First-principles data

| Formula | Space group | System | Theory | Mean distance to the closest neighbouring atom [Å] | Average distance from the In site to its first coordination shell [Å] |
|---|---|---|---|---|---|
| Al₂InN₂As | P3m1, #156 | using the GaAl₂N₂As cell parameters | r2SCAN | 2.054 | 2.237 |